orthorhombic Ba2Se2S (Cmc2_1, orthorhombic) was studied in DFT-PBEsol, where its Hill-averaged shear modulus GH equals 18.13 GPa, its E_VRH equals 46.97 GPa, its ω_max(Γ) of the simulation cell equals 290.5 cm^-1, its energy relative to the composition-weighted average of Ba2Se3 and Ba2S3 in their Cmc21 forms equals -19.56 meV per atom, its Poisson's ratio νH in the Hill approximation equals 0.295 and its isotropic aggregate VP equals 3.499 km/s. CdMg4SSe4 (Imm2) was studied in DFT-PBEsol, where its Hill-averaged shear modulus GH equals 15.48 GPa, its E_VRH equals 42.11 GPa, its Poisson's ratio νH in the Hill approximation equals 0.360, its isotropic aggregate VP equals 4.439 km/s and its polycrystalline transverse sound velocity equals 2.076 km/s.